DFT results

At the optB86b-vdW level, a (0001)-oriented film of intermetallic TaNb2Co9 (thickness: approx. 12 Å, indexing: ordered cell) shows a theoretical band gap of 0.00 eV.
At the LDA level, a 2D sheet of manganese platinum selenide MnPt2Se6 (C2/m) (1 ML) shows a largest spin moment on one atom of 2.972 μB.
At the SOGGA level, a neutral Ge vacancy in W2Mo2GeSi7 (P4mm) (48-atom cell, from the pure elements) (remark: doubtful: it includes the strain energy of another functional's geometry) shows a formation energy of 2.56 eV.
According to HSE06, a (110) slab of palladium tin phosphide Pd7SnP2 (Fmmm) (5.9 Å thick layer) has a work function of 4.53 eV.
At the LDA level, a neutral B vacancy (site 2 of 2) in BaBS3 (P1) (30-atom cell) shows a net spin moment of the cell of 1 μB and a largest spin moment on one atom of 0.347 μB.
At the r2SCAN level, Ag on the Au site (Ag_Au) in yttrium gold silicide YAuSi (P31m) (1 of 9 replaced) shows a lattice constant a of 7.005 Å, a lattice constant c of 4.161 Å, a mean distance from the doped site to its 12 nearest neighbours of 3.037 Å and a change in volume per atom of 0.175 %.
According to HSE06, CsKTi2O12I2 (C2) (remark: doubtful: it includes the strain energy of another functional's geometry) has an energy of mixing from CsTiO6I and KTiO6I in the P312 structure of 8.920 meV/atom.
According to optB88-vdW, Tl on the Al site (Tl_Al) in strontium rhodium aluminum silicide SrRhAl4Si2 (P4/mmm) (1 of 16 replaced) (remark: doubtful: it includes the strain energy of another functional's geometry) has a substitution energy of 1.80 eV.
At the MACE-MPA-0 (machine-learned potential) level, Cl on the O site (Cl_O) (4-fold site) in TiBaAs2O8 (P-3) (1 of 24 replaced) shows a substitution energy of 1.73 eV.
According to PBEsol+SOC, Cu on the Cd site (Cu_Cd) (site 2 of 2) in beryllium cadmium oxide BeCd3O4 (Pmn21) (1 of 12 replaced) has a net spin moment of the cell of 1.008 μB, a largest spin moment on one atom of 0.565 μB and a largest orbital moment on one atom, in size of 0.156 μB.
At the r2SCAN level, a (10-10) slab of intermetallic CoNi2Ga6 (P-3m1) (3.5 Å thick layer) shows a mean distance to the nearest neighbour of 2.338 Å, a distance between the film's outermost nuclei of 2.283 Å and a shortest distance between two atoms of 2.298 Å.
According to PET-OMat-S (machine-learned potential), Ti2Ni12AlGa (I4/mmm) has a formation energy of -0.44 eV/atom.